{"formula": "tetragonal Sr2AgGa", "sg": "P4/mmm", "xc": "SG4", "remark": "doubtful", "N(E) within ~0.2 eV of E_F [states/eV per atom]": 0.680, "mean carrier speed at the Fermi energy [10⁵ m/s]": 4.197}
{"formula": "cubic CaMgAgY", "sg": "F-43m", "case": "+1.2% [110] uniaxial strain", "xc": "DFT (LDA)", "N(E) within ~0.2 eV of E_F [states/eV per atom]": 0.774, "mean carrier speed at the Fermi energy [10⁵ m/s]": 3.966}
{"formula": "hexagonal ZrZnCu", "sg": "P-6m2", "xc": "DFT (r2SCAN)", "N(E) within ~0.2 eV of E_F [states/eV per atom]": 0.600, "mean carrier speed at the Fermi energy [10⁵ m/s]": 4.547, "Drude plasma energy ħω_p averaged over directions [eV]": 4.832, "intraband plasma energy for polarisation parallel to the c axis [eV]": 6.978, "(ρλ)_avg over directions [10⁻¹⁶ Ω m²]": 10.84, "resistivity–mean free path product in the basal plane [10⁻¹⁶ Ω m²]": 21.04}
{"formula": "orthorhombic TiHf2", "sg": "Cmmm", "xc": "hybrid DFT (HSE06)", "N(E) within ~0.2 eV of E_F [states/eV per atom]": 1.240}
{"formula": "eta-Hf3N2", "xc": "r2SCAN+SOC", "N(E) within ~0.2 eV of E_F [states/eV per atom]": 0.253}
{"formula": "rock-salt gallium monotelluride", "sg": "Fm-3m", "case": "-2% [111] uniaxial strain", "xc": "WC", "N(E) within ~0.2 eV of E_F [states/eV per atom]": 0.406, "mean carrier speed at the Fermi energy [10⁵ m/s]": 11.25}
{"formula": "tetragonal RuNiAgAl2", "sg": "I4mm", "case": "biaxially strained by +2.25% in the (001) plane", "xc": "v2-sregTM", "N(E) within ~0.2 eV of E_F [states/eV per atom]": 0.405}
{"formula": "trigonal RhNiCu", "sg": "P3m1", "xc": "WC", "N(E) within ~0.2 eV of E_F [states/eV per atom]": 1.207, "mean carrier speed at the Fermi energy [10⁵ m/s]": 2.935, "near-E_F spin polarization [%]": -27.21, "largest on-site spin moment [μB]": 0.662}
{"formula": "Ti2TaS5Se", "sg": "P3m1", "case": "at 1.5 GPa", "xc": "r2SCAN+D3(BJ)", "N(E) within ~0.2 eV of E_F [states/eV per atom]": 0.311}
{"formula": "Hf2RuN3", "sg": "I4/mmm", "xc": "DFT (r2SCAN)", "N(E) within ~0.2 eV of E_F [states/eV per atom]": 0.216, "Drude plasma energy ħω_p averaged over directions [eV]": 5.326, "intraband plasma frequency ω_p (E ∥ ab) [eV]": 6.362, "intraband plasma energy for polarisation parallel to the c axis [eV]": 2.034, "(ρλ)_avg over directions [10⁻¹⁶ Ω m²]": 14.41, "resistivity–mean free path product in the basal plane [10⁻¹⁶ Ω m²]": 10.28}
{"formula": "tetragonal ScZrInGa", "sg": "P4mm", "xc": "OFR2", "N(E) within ~0.2 eV of E_F [states/eV per atom]": 0.931}
{"formula": "tetragonal SrAuIn2Ge", "sg": "I4mm", "case": "-0.5% [110] uniaxial strain", "xc": "DFT-PBEsol", "N(E) within ~0.2 eV of E_F [states/eV per atom]": 0.259, "E_strain [meV/atom]": 0.146, "σ (uniaxial, tension positive) [GPa]": -0.390}
{"formula": "Sc2AuIn", "sg": "P4/mmm", "xc": "TASK", "N(E) within ~0.2 eV of E_F [states/eV per atom]": 0.559}
{"formula": "hexagonal Ti2ZrAl6", "sg": "P6/mmm", "xc": "PBEsol+SOC", "N(E) within ~0.2 eV of E_F [states/eV per atom]": 0.771}
{"formula": "CaIr2BP", "sg": "I4mm", "xc": "hybrid DFT (HSE06)", "N(E) within ~0.2 eV of E_F [states/eV per atom]": 0.193}
{"formula": "tetragonal Ta2W2Mo", "sg": "I4mm", "xc": "r2SCAN+SOC", "N(E) within ~0.2 eV of E_F [states/eV per atom]": 0.479}
{"formula": "rhombohedral CrMo3Ru2", "sg": "R-3m", "xc": "DFT (r2SCAN)", "remark": "doubtful", "N(E) within ~0.2 eV of E_F [states/eV per atom]": 0.625}
{"formula": "monoclinic ordered SrZn0.5Cd1.5AlSi", "sg": "C2", "xc": "DFT (r2SCAN)", "N(E) within ~0.2 eV of E_F [states/eV per atom]": 0.239}
{"formula": "tetragonal CaCu2P", "sg": "I-4m2", "xc": "TM", "N(E) within ~0.2 eV of E_F [states/eV per atom]": 0.499, "mean carrier speed at the Fermi energy [10⁵ m/s]": 3.887}
{"formula": "hexagonal LaCuTe", "sg": "P-6m2", "xc": "r2SCAN+rVV10", "N(E) within ~0.2 eV of E_F [states/eV per atom]": 0.200}
{"formula": "tetragonal CaNiGeSi2", "sg": "I4mm", "xc": "hybrid DFT (HSE06)", "N(E) within ~0.2 eV of E_F [states/eV per atom]": 0.236}
{"formula": "tetragonal Ta2Ge", "sg": "I4/mcm", "xc": "DFT (LDA)", "N(E) within ~0.2 eV of E_F [states/eV per atom]": 0.594}
{"formula": "RhRu2Al3", "sg": "P4/mmm", "xc": "DFT (r2SCAN)", "N(E) within ~0.2 eV of E_F [states/eV per atom]": 0.571, "Drude plasma energy ħω_p averaged over directions [eV]": 6.479, "intraband plasma frequency ω_p (E ∥ ab) [eV]": 6.778, "intraband plasma energy for polarisation parallel to the c axis [eV]": 5.836, "(ρλ)_avg over directions [10⁻¹⁶ Ω m²]": 8.147, "resistivity–mean free path product in the basal plane [10⁻¹⁶ Ω m²]": 7.361}
{"formula": "MgTiAuCu", "sg": "F-43m", "xc": "DFT-PBEsol", "N(E) within ~0.2 eV of E_F [states/eV per atom]": 0.564, "mean carrier speed at the Fermi energy [10⁵ m/s]": 3.653, "VRH shear modulus G [GPa]": 47.82, "E_Hill [GPa]": 127.1, "elastic stiffness constant C11 [GPa]": 150.4, "elastic stiffness constant C12 [GPa]": 109.9}